Simulation summary

HSE06 on r²SCAN geometries run on low-density amorphous InGaZnO4 (4.75 g/cm³), O atom (bonded to 3 In and 1 Zn; 3.66 Å from the defect) at an O vacancy holding two H (charge +2; as one H on metal and a hydroxyl; the missing O was bonded to 1 In, 1 Ga and 1 Zn; nearest metals Ga at 1.8 Å, In at 2.1 Å, Zn at 2.6 Å, Ga at 3.1 Å and Zn at 3.8 Å) (remark: such values missed their lab check; a learned potential made the glass; the sign means little, as η is near 1) finished: quadrupole coupling C_Q of ¹⁷O = 2.89 MHz